Calculated properties

| Crystal | Space group | System | Method | Result |
|---|---|---|---|---|
| LaNiN2 | P4/mmm | - | r2SCAN meta-GGA | cell volume per atom 13 Å³/atom |
| Zr3Ti3SiAs2 | P-62m | - | HSE06 hybrid DFT | theoretical band-gap energy 0.0 eV |
| CsRbNa2TiTe4 | P2 | - | PET-MAD-S 1.6+D3(BJ) (machine-learned potential) | cell volume per atom 40 Å³/atom |
| ordered CaS0.5Se0.5 | R-3m | (0001)-plane biaxial strain: +1.5%, cell clamped out of plane | WC | E_strained − E_unstrained 3.831 meV per atom; mean in-plane stress σ∥ (positive = tensile) 1.883 GPa |